DFT results

1. CaWO4(001)–Ir(001) interface: r²SCAN+rVV10 (remark: this method failed a lab check: a work of adhesion's change between two substrates) interfacial work of separation 0.940 J/m2, work of adhesion (lesser of the work of separation and twice the metal surface energy) 0.943 J/m2, wetting angle 137 deg
2. Fm-3m CaF2(111) on P4/nmm TmOI(001): r²SCAN+rVV10 interfacial work of separation 0.197 J/m2, minimum interfacial distance 3.30 Å, interface dipole -0.108 eV
3. 6H SiC(0001)B/rhombohedral ScCl3(0001): r²SCAN+rVV10 interfacial work of separation 0.285 J/m2, minimum interfacial distance 2.56 Å, interface dipole 0.432 eV
4. fcc Pt(100)/monoclinic ZrTe3(001): r²SCAN+rVV10 interfacial work of separation 2.00 J/m2, minimum interfacial distance 2.57 Å, work function difference (Pt minus ZrTe3) 0.862 eV